When the reaction cyclo[CH2CH2CHCHCH2CHCHCH]* → cyclo[CH2CHCHCH2CHCHCHCH]* + H* on Al/Cu-terminated θ-CuAl2(101) is calculated with harmonic transition-state theory on RPBE//rev-vdW-DF2, the log10(k1/s⁻¹), forward step, T = 200 °C is 2.6, the log10(k1/s⁻¹), forward step, T = 300 °C is 4.5 and the log10(k1/s⁻¹), forward step, T = 400 °C is 5.8.

When the splitting of surface-bound ScI3 into surface-bound ScI2 and I on the Al/Sc-terminated (111) face of Al3Sc already carrying 3.4 CH3CH(CH2)CH3 adsorbates per square nanometer (in-plane cell area 1.16 nm²) is calculated with harmonic transition-state theory on optB88-vdW//rev-vdW-DF2 (remark: the same calculation in rev-vdW-DF2 missed its lab check on clean surfaces' barriers; the layer rearranges into a higher form than its reference, and a lower one may exist; the barrier may be too high, as the path starts above the reactants' lowest state; the saddle has no imaginary mode on a rigid slab; may be too fast, as any rise to the separated fragments isn't counted), the log10(k1/s⁻¹), forward step, T = 200 °C is 7.6, the log10(k1/s⁻¹), forward step, T = 300 °C is 8.4 and the log10(k1/s⁻¹), forward step, T = 400 °C is 9.0.

We ran harmonic transition-state theory on rev-vdW-DF2 on CH3OH* → CH3O* + H* on Ru(0001) precovered with 1.3 cod nm⁻² (1.59 nm² cell, cod: 1,5-cyclooctadiene) (remark: this method missed its lab check on clean surfaces' barriers) and found that its log10(k1/s⁻¹), forward step, T = 200 °C is 8.8, its log10(k1/s⁻¹), forward step, T = 300 °C is 9.4, its log10(k1/s⁻¹), forward step, T = 400 °C is 9.9 and its 300 °C reverse rate constant per site at unit coverages, log10(k/s⁻¹) is 3.2.

When the reaction Al(N(CH3)2)* + H* → Al* + HN(CH3)2* on Al/Cu-terminated η2-CuAl(001) (axes b < c < a) is calculated with harmonic transition-state theory on rev-vdW-DF2 (remark: this method missed its lab check on barriers; the saddle is only one stage's, and another may be higher; a lower path, on which other bonds change too, may exist; DFT didn't follow the whole path), the log10 of the forward rate constant in site⁻¹ s⁻¹ at 200 °C and unit coverages is -2.6, the log10 of the forward rate constant in site⁻¹ s⁻¹ at 300 °C and unit coverages is 0.3, the log10 of the forward rate constant in site⁻¹ s⁻¹ at 400 °C and unit coverages is 2.4 and the 300 °C reverse rate constant per site at unit coverages, log10(k/s⁻¹) is 3.1.

We ran harmonic transition-state theory on optB88-vdW//rev-vdW-DF2 on NH3* → NH2* + H* on the Si/Ti-terminated C54-TiSi2(131) surface (lattice parameters a < b < c) (remark: the same calculation in rev-vdW-DF2 missed its lab check on barriers) and found that its log10(k1/s⁻¹), forward step, T = 200 °C is 3.1, its log10(k1/s⁻¹), forward step, T = 300 °C is 4.6, its log10(k1/s⁻¹), forward step, T = 400 °C is 5.8, its 300 °C reverse rate constant per site at unit coverages, log10(k/s⁻¹) is 5.9 and its log₁₀ of the surface reaction probability per collision from the gas phase at 300 °C is 0.0.

When Co(CH3N(CH2)CH2CH2N(CH3)CH3)Cl2* → CoCl2* + CH3N(CH2)CH2CH2N(CH3)CH3* on CoSi2(110) (mixed Co/Si termination) is calculated with harmonic transition-state theory on RPBE//rev-vdW-DF2, the log10(k1/s⁻¹), forward step, T = 200 °C is 13.0, the log10(k1/s⁻¹), forward step, T = 300 °C is 13.1, the log10(k1/s⁻¹), forward step, T = 400 °C is 13.1 and the 300 °C reverse rate constant per site at unit coverages, log10(k/s⁻¹) is 11.1.

When the reaction Al(iPr-amd)Cl* → Al(iPr-amd)* + Cl* on Al-terminated Ni2Al3(10-11) (iPr-amd: N,N'-diisopropylacetamidinate) is calculated with harmonic transition-state theory on optB88-vdW//rev-vdW-DF2 (remark: the same calculation in rev-vdW-DF2 missed its lab check on barriers), the log10(k1/s⁻¹), forward step, T = 200 °C is 2.1, the log10(k1/s⁻¹), forward step, T = 300 °C is 4.2, the log10(k1/s⁻¹), forward step, T = 400 °C is 5.7 and the 300 °C reverse rate constant per site at unit coverages, log10(k/s⁻¹) is 5.9.

We ran harmonic transition-state theory on RPBE//rev-vdW-DF2 on the elementary step HCOOH* → CHOH* + O* on CH2CHCHCH2-covered Mo(110) with 1.8 preadsorbed CH2CHCHCH2 per nm² (in-plane cell area 1.12 nm²) (remark: the layer has a lower arrangement that the search missed; the barrier may be too high, as the path starts above the reactants' lowest state) and found that its log10(k1/s⁻¹), forward step, T = 200 °C is 10.8, its log10(k1/s⁻¹), forward step, T = 300 °C is 11.3, its log10(k1/s⁻¹), forward step, T = 400 °C is 11.6 and its 300 °C reverse rate constant per site at unit coverages, log10(k/s⁻¹) is -1.7.